Q: What does transition-state theory on r2SCAN+rVV10 give for the reaction Mo(cht)(CO)2* + H2 → Mo(cht)(CO)(H2)* + CO on amorphous Ta₂O₅ with 4.7 OH/nm² after Mo(cht)(CO)₃ → Mo(cht)(CO)₂* + CO (supercell area 1.27 nm², p_gas = 10 Pa) (remark: not checked against measurements; one patch of a glass that a learned potential made; the ligand could probably leave far faster unaided; the slab has a lower form; with estimated vibrations)?
A: The log10 of the prefactor of the reaction from the adsorbed state in s⁻¹ (250 °C) is 15.4 and the log10 of the rate constant of the reaction from the adsorbed state in s⁻¹ (250 °C) is -3.0.

Q: What does transition-state theory on r2SCAN+rVV10 give for the reaction [C8H20NSi]* + Ru(EtCp)2 → EtCp* + [C8H20NSi]Ru(EtCp)* (Ru(EtCp)2 = bis(ethylcyclopentadienyl)ruthenium) at a full inhibitor layer of butyl(dimethylamino)dimethylsilane (bound by SiMe2(nBu)(NMe2) → SiC8H20N* + ½ H2; 1.3 per nm²), less one molecule per cell, on bare copper(111) (supercell area 1.48 nm², p_gas = 10 Pa) (remark: not checked against measurements; from a constrained structure, not a true saddle; with estimated vibrations)?
A: The log10 of the prefactor of the reaction from the adsorbed state in s⁻¹ (250 °C) is 13.9 and the log10 of the rate constant of the reaction from the adsorbed state in s⁻¹ (250 °C) is -31.6.

Q: What does transition-state theory on r2SCAN+rVV10 give for the reaction O-H* + MoCl5 → O-MoCl4* + HCl on hydroxylated wurtzite ZnO(0001), with 5.6 bridging OH per nm² (1.08 nm² cell, gas at 10 Pa) (remark: this method missed its lab check on sticking probabilities; a higher saddle may lie on the way; includes a rearrangement of the surface; the polar slab has an unscreened field; the saddle may be that of another motion; with estimated vibrations)?
A: The log10 of the prefactor of the reaction from the adsorbed state in s⁻¹ (250 °C) is 13.2 and the log10 of the rate constant of the reaction from the adsorbed state in s⁻¹ (250 °C) is -2.2.

Task: estimate the transition-state theory on r2SCAN+rVV10 result for the reaction HfCp(NMe2)3 → Hf(C5H5)(NMe2)2* + NMe2* (HfCp(NMe2)3 = (cyclopentadienyl)tris(dimethylamido)hafnium) at a full inhibitor layer of butanethiol (bound by BuSH → C4H9S* + ½ H2; 6.1 per nm²), less one molecule per cell, on bare tungsten(110) (supercell area 1.48 nm², p_gas = 10 Pa) (remark: not checked against measurements; from a constrained structure, not a true saddle; the reference layer relaxed to a lower form; with estimated vibrations).
Answer: log10 of the prefactor of the reaction from the adsorbed state in s⁻¹ (250 °C) 8.2 and log10 of the rate constant of the reaction from the adsorbed state in s⁻¹ (250 °C) -48.5

Q: What does transition-state theory on r2SCAN+rVV10 give for the reaction HfCp(NMe2)3 → Hf(NMe2)3* + C5H5* (HfCp(NMe2)3 = (cyclopentadienyl)tris(dimethylamido)hafnium) on bare Pt(111) (1.07 nm² cell, gas at 10 Pa) (remark: this method missed its lab check on sticking probabilities; a lower path may exist; crowded by its periodic images; its electronic state is in doubt; with estimated vibrations)?
A: The log10 of the prefactor of the reaction from the adsorbed state in s⁻¹ (250 °C) is 14.1 and the log10 of the rate constant of the reaction from the adsorbed state in s⁻¹ (250 °C) is 1.7.

Q: What does transition-state theory on r2SCAN+rVV10 give for the reaction [C6H15O3Si]* + HfCp2Me2 → Me* + [C6H15O3Si]Hf(C5H5)2Me* (HfCp2Me2 = bis(cyclopentadienyl)dimethylhafnium) at a full inhibitor layer of trimethoxy(propyl)silane (bound by Si(nPr)(OMe)3 → SiC6H15O3* + ½ H2; 1.9 per nm²), less one molecule per cell, on bare Ru(0001) (1.57 nm² cell, gas at 10 Pa) (remark: not checked against measurements; from a constrained structure, not a true saddle; with estimated vibrations)?
A: The log10 of the prefactor of the reaction from the adsorbed state in s⁻¹ (250 °C) is 13.1 and the log10 of the rate constant of the reaction from the adsorbed state in s⁻¹ (250 °C) is -4.1.

Q: What does transition-state theory on r2SCAN+rVV10 give for the reaction [C6H6N]* + ZrCl4 → Cl* + [C6H6N]ZrCl3 at a full inhibitor layer of aniline (bound by aniline + OH* → C6H6N* + H2O; 4.2 per nm²) on amorphous HfO₂ with 6.7 OH/nm² (supercell area 1.19 nm², p_gas = 10 Pa) (remark: not checked against measurements; one patch of a glass that a learned potential made; with estimated vibrations)?
A: The log10 of the prefactor of the reaction from the adsorbed state in s⁻¹ (250 °C) is 14.0 and the log10 of the rate constant of the reaction from the adsorbed state in s⁻¹ (250 °C) is 0.5.

Q: What does transition-state theory on r2SCAN+rVV10 give for the reaction [C4H9S]* + Ru(EtCp)2 → EtCp* + [C4H9S]Ru(EtCp) (Ru(EtCp)2 = bis(ethylcyclopentadienyl)ruthenium) at a full inhibitor layer of butanethiol (bound by BuSH → C4H9S* + H*; 0.7 per nm²) on amorphous SiO₂ dried to 1.4 free OH per nm², with strained Si atoms exposed (supercell area 1.45 nm², p_gas = 10 Pa) (remark: not checked against measurements; from a constrained structure, not a true saddle; one patch of a glass that a learned potential made; the slab has a lower form; with estimated vibrations)?
A: The log10 of the prefactor of the reaction from the adsorbed state in s⁻¹ (250 °C) is 11.1 and the log10 of the rate constant of the reaction from the adsorbed state in s⁻¹ (250 °C) is -19.7.